Formula	Space group	Functional	Atomic volume [Å³ per atom]
Y5ScN6	C2/m	PBEsol	13.8